We ran band alignment (HSE06, as a correction to r²SCAN+rVV10) on the (001) surface of Nb(S2)(P2S6) (Cmce) and found that its limiting carrier injection barrier from rutile TiO2 (HSE06) is -2.33 eV, its HSE06 hole injection barrier from rutile TiO2 is -2.33 eV and its electron barrier height Φ_e from rutile-phase TiO2 at the lowest-energy face calculated with HSE06 is 1.19 eV.
When a (1 0 0) slab of Cd2Si2SbAs3 (Pc, No. 7) is calculated with band alignment (HSE06, as a correction to r²SCAN+rVV10), the limiting carrier injection barrier from rutile TiO2 (HSE06) is -3.13 eV, the HSE06 hole injection barrier from rutile TiO2 is -3.13 eV and the electron barrier height Φ_e from rutile-phase TiO2 at the lowest-energy face calculated with HSE06 is 1.14 eV.
When a (0 0 1) slab of Al2Ag2TeS3 (C2, No. 5) is calculated with band alignment (HSE06, as a correction to r²SCAN+rVV10) (remark: from the mean of two faces 0.4 eV apart), the limiting carrier injection barrier from rutile TiO2 (HSE06) is -1.91 eV, the HSE06 hole injection barrier from rutile TiO2 is -1.91 eV and the electron barrier height Φ_e from rutile-phase TiO2 at the lowest-energy face calculated with HSE06 is 1.14 eV.